With r2SCAN+rVV10, we obtain for the reaction O-Mg(C5H5)* + H2O → O-Mg(OH)* + CpH (co-reactant's ligand exchange; following O-H* + MgCp2 → O-Mg(C5H5)* + CpH; the grafted Mg is bonded to two O and one OH of the surface) on hydroxylated m-HfO2(-111) with 2.3 terminal and 2.3 bridging OH per nm² (periodic cell with a 1.31 nm² cross section) (remark: this method missed its lab check on barriers; a higher saddle may lie on the way; the barrier may be largely the molecule's release from another site; the saddle covers only a later part of the step) an activation barrier (from the adsorbed state) of 0.79 eV, a transition-state energy (relative to the separated reactants) of -0.66 eV and an overall barrier (largest rise from any state to a later one, desorption included) of 1.31 eV. With LAK on r2SCAN geometries, we obtain for an O atom (neighbours Ga at 1.85 Å (which has 4 O), Ga at 1.87 Å (3 O), Zn at 2.15 Å (5 O); 3.6 Å from the defect) at an O vacancy holding one H (charge 0; as H on metal; the missing O was bonded to 2 Ga and 1 Zn; nearest metals Ga at 1.8 Å, Ga at 1.9 Å, Zn at 3.3 Å, Ga at 3.3 Å and Ga at 3.3 Å) in a-Ga-Zn-O (cation ratio Ga:Zn = 2:1) (remark: not checked against measurements; a learned potential made the glass; the structure isn't a minimum in HSE06; it may ionize in a larger cell; this form is never the stable one in HSE06) an isotropic ¹⁷O hyperfine coupling of -67.2 MHz, a principal ¹⁷O hyperfine value (smallest in size) of -54.5 MHz, a principal ¹⁷O hyperfine value (middle in size) of -55.0 MHz and a principal ¹⁷O hyperfine value (largest in size) of -92.1 MHz. Calculations on thermal ALD of Ru on Ru(10-15) using sequential pulses of Ru(C6H6)(chd), O3 and H2 (doses: 10 Pa for 2 s then 100 Pa for 10 s then 100 Pa for 10 s, with 5 s purges, chd: 1,3-cyclohexadiene) with a mean-field microkinetic model on r2SCAN+rVV10//rev-vdW-DF2 (worse than guessing on published processes) (remark: this model missed its lab check; every site acts as a step edge in the model; the precursor already loosens a ligand as it lands; the model has no sink for the precursor's carbon, so any that stays limits growth; near this end, the cycles swing, perhaps falsely, and their mean is taken) yield a lowest temperature of the ALD window (scanned from 50 to 400 °C) of 300 °C. Calculations on the reaction SiI2N(CH3)2* → N(CH3)2* + SiI2* on Si-terminated ZrSi2(021) (axes c < a < b) with r2SCAN+rVV10//rev-vdW-DF2 (remark: not checked against measurements) yield a reaction energy (each species adsorbed separately) of -0.63 eV.